| formula | space group | method | result |
|---|---|---|---|
| MnCrO4 | I4_1/a, No. 88 | r2SCANh | calculated least direct gap 1.16 eV; density 5.14 g/cm³ |
| RbPbLu4Te4 | P-3m1, No. 164 | r²SCAN | volume 31.6 Å³/atom |